SevenNet-l3i5 (machine-learned potential) run on C2HfNb (Pmmn) finished: modulus of rigidity (Hill average) = 166.6 GPa, isotropic Young's modulus in the Voigt–Reuss–Hill (VRH) scheme = 413.1 GPa
r2SCAN meta-GGA run on CaH8Mg3 (Immm) finished: modulus of rigidity (Hill average) = 26.42 GPa, isotropic Young's modulus in the Voigt–Reuss–Hill (VRH) scheme = 66.97 GPa, frequency of the highest optical mode at Γ in the computed cell = 1491 1/cm, formation energy referenced to the P42/mnm phases of MgH2 and CaH2 = 17.62 meV per atom, ν_VRH = 0.267, isotropic aggregate VP = 7.493 km s⁻¹
r2SCAN meta-GGA run on ordered PbMo0.5W0.5O4 (I-4) finished: modulus of rigidity (Hill average) = 26.48 GPa, isotropic Young's modulus in the Voigt–Reuss–Hill (VRH) scheme = 71.17 GPa, frequency of the highest optical mode at Γ in the computed cell = 919.7 1/cm, formation energy referenced to the I41/a phases of PbWO4 and PbMoO4 = 0.113 meV per atom, ν_VRH = 0.344, isotropic aggregate VP = 3.830 km s⁻¹
EAM (force field) run on Ag2Ni5 (C2/m) finished: modulus of rigidity (Hill average) = 33.44 GPa, isotropic Young's modulus in the Voigt–Reuss–Hill (VRH) scheme = 91.85 GPa
rev-vdW-DF2 run on GeSb2Se2Te2 (R3m) finished: modulus of rigidity (Hill average) = 24.08 GPa, isotropic Young's modulus in the Voigt–Reuss–Hill (VRH) scheme = 59.85 GPa, C11 = 80.71 GPa, C12 = 22.04 GPa, C13 = 25.60 GPa
PET-OMat-S (machine-learned potential) run on Hf2ZrTi2N5 (I4/mmm) finished: modulus of rigidity (Hill average) = 140.6 GPa, isotropic Young's modulus in the Voigt–Reuss–Hill (VRH) scheme = 354.4 GPa, C11 = 438.2 GPa, C12 = 199.2 GPa, C13 = 116.3 GPa, C33 = 484.5 GPa
SevenNet-l3i5+D3(BJ) (machine-learned potential) run on ClCuGaP (R3m) finished: modulus of rigidity (Hill average) = 25.90 GPa, isotropic Young's modulus in the Voigt–Reuss–Hill (VRH) scheme = 68.23 GPa, C11 = 113.7 GPa, C12 = 47.27 GPa, C13 = 37.04 GPa, C33 = 94.46 GPa
SevenNet-l3i5 (machine-learned potential) run on Au5CuSn6 (P-3m1) finished: modulus of rigidity (Hill average) = 14.70 GPa, isotropic Young's modulus in the Voigt–Reuss–Hill (VRH) scheme = 41.19 GPa, C11 = 88.53 GPa, C12 = 62.18 GPa, C13 = 58.28 GPa, C33 = 87.79 GPa
PET-OMAD-S (machine-learned potential) run on CHf3N3Ti (P4mm) finished: modulus of rigidity (Hill average) = 164.7 GPa, isotropic Young's modulus in the Voigt–Reuss–Hill (VRH) scheme = 404.7 GPa, C11 = 465.3 GPa, C12 = 189.2 GPa, C13 = 98.50 GPa, C33 = 533.0 GPa
PET-OMat-S (machine-learned potential) run on ordered Mg0.25Cd0.5Zn0.25Te0.5S0.5 (P1) finished: modulus of rigidity (Hill average) = 17.84 GPa, isotropic Young's modulus in the Voigt–Reuss–Hill (VRH) scheme = 47.30 GPa, frequency of the highest optical mode at Γ in the computed cell = 324.3 1/cm, formation energy referenced to the I-4 phases of MgCd2ZnTe4 and MgCd2ZnS4 = 24.12 meV per atom, ν_VRH = 0.326, isotropic aggregate VP = 3.865 km s⁻¹
PET-MAD-S 1.6 (machine-learned potential) run on GeNbSi3W (Pm) finished: modulus of rigidity (Hill average) = 155.9 GPa, isotropic Young's modulus in the Voigt–Reuss–Hill (VRH) scheme = 359.2 GPa, frequency of the highest optical mode at Γ in the computed cell = 402.2 1/cm
PET-MAD-S 1.6 (machine-learned potential) run on Br4CdF2Zn2 (I4/mmm) finished: modulus of rigidity (Hill average) = 15.61 GPa, isotropic Young's modulus in the Voigt–Reuss–Hill (VRH) scheme = 41.32 GPa, C11 = 60.24 GPa, C12 = 24.16 GPa, C13 = 16.33 GPa, C33 = 131.5 GPa
GGA-PBE run on Si finished: modulus of rigidity (Hill average) = 62.12 GPa, isotropic Young's modulus in the Voigt–Reuss–Hill (VRH) scheme = 151.1 GPa, C11 = 152.5 GPa, C12 = 56.69 GPa, C44 = 73.89 GPa, ν_VRH = 0.216; vs measured: shear modulus = 67 GPa (diamond, 298 K, in the (111) plane), Young's modulus = 165 GPa (single crystal, whisker), C11 = 165.6 GPa (300 K), C12 = 63.9 GPa (diamond, 300 K), C44 = 79 GPa (A4 (diamond), single crystal), Poisson's ratio = 0.22 (298 K)
DFT-LDA run on K2Bi2SnS6 (P-31m) finished: modulus of rigidity (Hill average) = 18.20 GPa, isotropic Young's modulus in the Voigt–Reuss–Hill (VRH) scheme = 46.74 GPa, frequency of the highest optical mode at Γ in the computed cell = 274.0 1/cm, ν_VRH = 0.284, isotropic aggregate VP = 3.611 km s⁻¹, transverse acoustic velocity vT in polycrystalline form = 1.984 km s⁻¹
SevenNet-l3i5+D3(BJ) (machine-learned potential) run on ordered Ga0.2Al0.8As0.8P0.2 (I-4) finished: modulus of rigidity (Hill average) = 31.22 GPa, isotropic Young's modulus in the Voigt–Reuss–Hill (VRH) scheme = 82.54 GPa, C11 = 111.8 GPa, C12 = 55.76 GPa, C13 = 64.44 GPa, C33 = 102.8 GPa
MEAM (force field) run on CoFe2Mn2 (Cm) finished: modulus of rigidity (Hill average) = 52.98 GPa, isotropic Young's modulus in the Voigt–Reuss–Hill (VRH) scheme = 143.8 GPa, ν_VRH = 0.357, isotropic aggregate VP = 5.490 km s⁻¹, transverse acoustic velocity vT in polycrystalline form = 2.592 km s⁻¹, θD from elastic constants = 381.3 K
PET-OMAD-S (machine-learned potential) run on GaAlNAs (P2221) finished: modulus of rigidity (Hill average) = 52.02 GPa, isotropic Young's modulus in the Voigt–Reuss–Hill (VRH) scheme = 134.0 GPa, ν_VRH = 0.288, HV (empirical estimate) = 7.855 GPa, isotropic aggregate VP = 6.034 km s⁻¹, transverse acoustic velocity vT in polycrystalline form = 3.294 km s⁻¹
Stillinger-Weber (force field) run on ordered Cd0.8Hg0.2Te (R3m) finished: modulus of rigidity (Hill average) = 18.73 GPa, isotropic Young's modulus in the Voigt–Reuss–Hill (VRH) scheme = 49.00 GPa, C11 = 69.75 GPa, C12 = 30.23 GPa, C13 = 27.73 GPa, C33 = 72.15 GPa
PET-MAD-S 1.6 (machine-learned potential) run on CHf2N (P4/mmm) finished: modulus of rigidity (Hill average) = 166.9 GPa, isotropic Young's modulus in the Voigt–Reuss–Hill (VRH) scheme = 401.0 GPa, formation energy referenced to the Fm-3m phases of HfN and HfC = -67.58 meV per atom, ν_VRH = 0.201, isotropic aggregate VP = 5.817 km s⁻¹, transverse acoustic velocity vT in polycrystalline form = 3.558 km s⁻¹
SevenNet-l3i5 (machine-learned potential) run on AsNb3P2 (C2) finished: modulus of rigidity (Hill average) = 94.17 GPa, isotropic Young's modulus in the Voigt–Reuss–Hill (VRH) scheme = 240.8 GPa, ν_VRH = 0.278
MACE-MPA-0+D3(BJ) (machine-learned potential) run on GaScO3 (R-3) finished: modulus of rigidity (Hill average) = 76.62 GPa, isotropic Young's modulus in the Voigt–Reuss–Hill (VRH) scheme = 202.5 GPa, C11 = 315.1 GPa, C12 = 158.8 GPa, C13 = 119.6 GPa, C33 = 285.8 GPa
PET-MAD-S 1.6 (machine-learned potential) run on HfN3Zr2 (C2/m) finished: modulus of rigidity (Hill average) = 132.1 GPa, isotropic Young's modulus in the Voigt–Reuss–Hill (VRH) scheme = 328.2 GPa, ν_VRH = 0.242, isotropic aggregate VP = 6.462 km s⁻¹, transverse acoustic velocity vT in polycrystalline form = 3.769 km s⁻¹, θD from elastic constants = 543.8 K
PET-OMat-S (machine-learned potential) run on ordered Mg0.5Hg0.5Se0.5Te0.5 (Cm) finished: modulus of rigidity (Hill average) = 13.80 GPa, isotropic Young's modulus in the Voigt–Reuss–Hill (VRH) scheme = 36.89 GPa
GGA-PBE run on BaO6SnSrTi (Pmm2) finished: modulus of rigidity (Hill average) = 80.81 GPa, isotropic Young's modulus in the Voigt–Reuss–Hill (VRH) scheme = 200.1 GPa, frequency of the highest optical mode at Γ in the computed cell = 724.8 1/cm, ν_VRH = 0.238, isotropic aggregate VP = 6.295 km s⁻¹, transverse acoustic velocity vT in polycrystalline form = 3.690 km s⁻¹
MACE-MPA-0 (machine-learned potential) run on La4AsN3 (Pm-3m) finished: modulus of rigidity (Hill average) = 55.86 GPa, isotropic Young's modulus in the Voigt–Reuss–Hill (VRH) scheme = 140.4 GPa, frequency of the highest optical mode at Γ in the computed cell = 257.5 1/cm, ν_VRH = 0.256, isotropic aggregate VP = 5.129 km s⁻¹, transverse acoustic velocity vT in polycrystalline form = 2.936 km s⁻¹
PET-OMat-S (machine-learned potential) run on In5P3As2 (Cm) finished: modulus of rigidity (Hill average) = 28.89 GPa, isotropic Young's modulus in the Voigt–Reuss–Hill (VRH) scheme = 73.44 GPa, ν_VRH = 0.271, HV (empirical estimate) = 4.362 GPa
PET-OMAD-S (machine-learned potential) run on TaNb (Pm-3m) finished: modulus of rigidity (Hill average) = 20.14 GPa, isotropic Young's modulus in the Voigt–Reuss–Hill (VRH) scheme = 57.98 GPa, ΔE_mix vs. Im-3m Ta and Im-3m Nb = 2.624 meV per atom, ν_VRH = 0.440, isotropic aggregate VP = 3.800 km s⁻¹, transverse acoustic velocity vT in polycrystalline form = 1.249 km s⁻¹
r2SCAN meta-GGA run on Si3Ge5 (P-43m) finished: modulus of rigidity (Hill average) = 61.62 GPa, isotropic Young's modulus in the Voigt–Reuss–Hill (VRH) scheme = 147.5 GPa, ΔE_mix vs. Fd-3m Ge and Fd-3m Si = 12.02 meV per atom, ν_VRH = 0.197, HV (empirical estimate) = 9.305 GPa, isotropic aggregate VP = 6.173 km s⁻¹
GGA-PBE run on ordered SrHf0.5Ti0.5O3 (Fm-3m) finished: modulus of rigidity (Hill average) = 98.51 GPa, isotropic Young's modulus in the Voigt–Reuss–Hill (VRH) scheme = 246.8 GPa, ν_VRH = 0.253, isotropic aggregate VP = 6.911 km s⁻¹, transverse acoustic velocity vT in polycrystalline form = 3.976 km s⁻¹, θD from elastic constants = 555.4 K
MACE-MPA-0 (machine-learned potential) run on BOPS3 (P1) finished: modulus of rigidity (Hill average) = 28.81 GPa, isotropic Young's modulus in the Voigt–Reuss–Hill (VRH) scheme = 69.91 GPa, frequency of the highest optical mode at Γ in the computed cell = 845.3 1/cm, formation energy referenced to the I-4 phases of BPO4 and BPS4 = 119.4 meV per atom, ν_VRH = 0.213, isotropic aggregate VP = 5.706 km s⁻¹
PET-OMat-S (machine-learned potential) run on NiPb8PtRh2 (P422) finished: modulus of rigidity (Hill average) = 20.32 GPa, isotropic Young's modulus in the Voigt–Reuss–Hill (VRH) scheme = 55.56 GPa, frequency of the highest optical mode at Γ in the computed cell = 143.6 1/cm, formation energy referenced to the I422 phases of RhPtPb4 and RhNiPb4 = -0.621 meV per atom, ν_VRH = 0.367, isotropic aggregate VP = 2.767 km s⁻¹
PBEsol+D3(BJ) run on ordered In0.5Ga0.5N (P-4m2) finished: modulus of rigidity (Hill average) = 70.95 GPa, isotropic Young's modulus in the Voigt–Reuss–Hill (VRH) scheme = 187.1 GPa, formation energy referenced to the F-43m phases of InN and GaN = 34.38 meV per atom, ν_VRH = 0.318, isotropic aggregate VP = 6.339 km s⁻¹, transverse acoustic velocity vT in polycrystalline form = 3.272 km s⁻¹